DFT results

compound	case	method	result
gaseous InCl2(StBu)	-	PBE0-D3(BJ)	In-Cl bond distance, center to ligand 2.313 Å; In-S bond distance, center to ligand 2.347 Å; intrinsic atomic orbital charge on the central In 0.87 e; QTAIM charge on the central In 1.47 e
gaseous InCl2(NMe3)⁺	singlet, cation of: dichloro(trimethylamine)indium	ωB97X-D3(BJ)	In(center)–Cl(ligand) distance 2.251 Å; internuclear separation R(In–N) 2.184 Å; Cl-In-Cl bond angle 141 °; smallest chlorine–indium–nitrogen angle 108 °; maximum Cl–In–N valence angle 111 °
gaseous InCl(NMe2)⁺	singlet, in loosely held pieces, cation of: chloro(dimethylamido)indium	ωB97X-D3(BJ)	internuclear separation R(In–Cl) 2.527 Å; internuclear separation R(In–N) 5.545 Å
reaction InCl3(g) + SiH4(g) → In(SiH3)Cl2(g) + HCl(g)	-	ωB97X-D3(BJ)	internuclear separation of the reacting In–Cl bond in the first reactant 2.28 Å; Mayer bond index for the In-Cl bond that reacts in the first reactant 1.06; first reactant's Hirshfeld charge on indium 0.67 e; separation between the H and Si atoms of the second reactant's reacting bond 1.48 Å; H-Si Mayer BO (reacting bond, reactant 2) 0.96